With rev-vdW-DF2, we obtain for PtAl4Ge (space group P4/mmm) a DOS within ~0.2 eV of EF of 0.243 states/eV per atom.